DFT results

With r2SCAN+rVV10, we obtain for amorphous lanthanum niobium oxide (Nb/(La+Nb) = 0.41) (remark: a learned potential made the glass) a harmonic heat capacity (100 K) of 0.182 J/(g K), a harmonic heat capacity (150 K) of 0.259 J/(g K), a harmonic heat capacity (200 K) of 0.314 J/(g K), a harmonic heat capacity (250 K) of 0.354 J/(g K), a harmonic heat capacity (300 K) of 0.382 J/(g K) and a harmonic heat capacity (400 K) of 0.418 J/(g K).
With r2SCAN+rVV10, we obtain for a-ZTO (Sn:Zn = 64:36) (remark: a learned potential made the glass) a harmonic heat capacity (500 K) of 0.470 J/(g K) and a harmonic heat capacity (600 K) of 0.485 J/(g K).
With r2SCAN+rVV10, we obtain for amorphous tantalum bismuth oxide (Bi/(Ta+Bi) = 0.41) (remark: a learned potential made the glass) a harmonic heat capacity (100 K) of 0.129 J/(g K), a harmonic heat capacity (150 K) of 0.178 J/(g K), a harmonic heat capacity (200 K) of 0.216 J/(g K), a harmonic heat capacity (250 K) of 0.244 J/(g K), a harmonic heat capacity (300 K) of 0.264 J/(g K) and a harmonic heat capacity (400 K) of 0.291 J/(g K).
Calculations on amorphous Ge14S67Se19 with r2SCAN+rVV10 (remark: a learned potential made the glass) yield a harmonic heat capacity (500 K) of 0.512 J/(g K) and a harmonic heat capacity (600 K) of 0.518 J/(g K).
With r2SCAN+rVV10, we obtain for amorphous titanium bismuth oxide (Bi/(Ti+Bi) = 0.46) (remark: a learned potential made the glass) a harmonic heat capacity (500 K) of 0.416 J/(g K) and a harmonic heat capacity (600 K) of 0.429 J/(g K).
Calculations on a-Te-Ge-Sn-Si (13 at.% Ge, 13 at.% Sn and 11 at.% Si, balance Te) with r2SCAN+rVV10 (remark: a learned potential made the glass) yield a harmonic heat capacity (100 K) of 0.177 J/(g K), a harmonic heat capacity (150 K) of 0.200 J/(g K), a harmonic heat capacity (200 K) of 0.211 J/(g K), a harmonic heat capacity (250 K) of 0.217 J/(g K), a harmonic heat capacity (300 K) of 0.221 J/(g K) and a harmonic heat capacity (400 K) of 0.225 J/(g K).
With r2SCAN+rVV10, we obtain for a-B0.5N0.5:H (10 at.% H, 2.559 g/cc) (remark: a learned potential made the glass) a harmonic heat capacity (100 K) of 0.148 J/(g K), a harmonic heat capacity (150 K) of 0.316 J/(g K), a harmonic heat capacity (200 K) of 0.503 J/(g K), a harmonic heat capacity (250 K) of 0.690 J/(g K), a harmonic heat capacity (300 K) of 0.866 J/(g K) and a harmonic heat capacity (400 K) of 1.17 J/(g K).
Calculations on amorphous zirconium tantalum aluminum oxide (Ta/(Zr+Ta+Al) = 0.27, Al/(Zr+Ta+Al) = 0.16) with r2SCAN+rVV10 (remark: a learned potential made the glass) yield a harmonic heat capacity (100 K) of 0.156 J/(g K), a harmonic heat capacity (150 K) of 0.244 J/(g K), a harmonic heat capacity (200 K) of 0.314 J/(g K), a harmonic heat capacity (250 K) of 0.367 J/(g K), a harmonic heat capacity (300 K) of 0.406 J/(g K) and a harmonic heat capacity (400 K) of 0.457 J/(g K).
With r2SCAN+rVV10, we obtain for amorphous tantalum germanium oxide (Ge/(Ta+Ge) = 0.33) (remark: a learned potential made the glass) a harmonic heat capacity (500 K) of 0.396 J/(g K) and a harmonic heat capacity (600 K) of 0.412 J/(g K).
Calculations on amorphous hafnium lanthanum silicon oxide (La/(Hf+La+Si) = 0.17, Si/(Hf+La+Si) = 0.09) with r2SCAN+rVV10 (remark: a learned potential made the glass) yield a harmonic heat capacity (100 K) of 0.127 J/(g K), a harmonic heat capacity (150 K) of 0.185 J/(g K), a harmonic heat capacity (200 K) of 0.231 J/(g K), a harmonic heat capacity (250 K) of 0.265 J/(g K), a harmonic heat capacity (300 K) of 0.290 J/(g K) and a harmonic heat capacity (400 K) of 0.323 J/(g K).
With r2SCAN+rVV10, we obtain for a-S-As (23 at.% As, balance S) (remark: a learned potential made the glass) a harmonic heat capacity (500 K) of 0.569 J/(g K) and a harmonic heat capacity (600 K) of 0.576 J/(g K).
Calculations on a-IGZO (Ga:In:Zn = 41:32:27) with r2SCAN+rVV10 (remark: a learned potential made the glass) yield a harmonic heat capacity (100 K) of 0.198 J/(g K), a harmonic heat capacity (150 K) of 0.284 J/(g K), a harmonic heat capacity (200 K) of 0.350 J/(g K), a harmonic heat capacity (250 K) of 0.399 J/(g K), a harmonic heat capacity (300 K) of 0.435 J/(g K) and a harmonic heat capacity (400 K) of 0.481 J/(g K).
With r2SCAN+rVV10, we obtain for amorphous Bi55Pb45 oxide (remark: a learned potential made the glass; the cells have voids) a harmonic heat capacity (100 K) of 0.129 J/(g K), a harmonic heat capacity (150 K) of 0.164 J/(g K), a harmonic heat capacity (200 K) of 0.188 J/(g K), a harmonic heat capacity (250 K) of 0.204 J/(g K), a harmonic heat capacity (300 K) of 0.215 J/(g K) and a harmonic heat capacity (400 K) of 0.227 J/(g K).
With r2SCAN+rVV10, we obtain for a-Hf-Si-O (cation ratio Hf:Si = 53:47) (remark: a learned potential made the glass) a harmonic heat capacity (500 K) of 0.450 J/(g K) and a harmonic heat capacity (600 K) of 0.472 J/(g K).
Calculations on amorphous Ni60Hf31Ta9 with r2SCAN (remark: a learned potential made the glass; some cells are partly ordered) yield a harmonic heat capacity (500 K) of 0.229 J/(g K) and a harmonic heat capacity (600 K) of 0.230 J/(g K).
Calculations on amorphous Si58B24Ge18 oxide with r2SCAN+rVV10 (remark: a learned potential made the glass; the cells have voids) yield a harmonic heat capacity (500 K) of 0.899 J/(g K) and a harmonic heat capacity (600 K) of 0.960 J/(g K).